Calculated properties

delta-Pd₂Al₃
functional: optB88-vdW//rev-vdW-DF2
remark: not checked against measurements; counts from a falsely ferromagnetic state of an element
harmonic free energy of formation at 200 °C: -0.775 eV/atom
harmonic free energy of formation at 300 °C: -0.772 eV/atom
harmonic free energy of formation at 400 °C: -0.770 eV/atom

rutile-type RuO₂
functional: optB88-vdW//rev-vdW-DF2
remark: not checked against measurements; open d shells are described poorly without a U
harmonic free energy of formation at 200 °C (from solid Ru and O2 gas at 1 bar): -0.944 eV/atom
harmonic free energy of formation at 300 °C (from solid Ru and O2 gas at 1 bar): -0.881 eV/atom
harmonic free energy of formation at 400 °C (from solid Ru and O2 gas at 1 bar): -0.818 eV/atom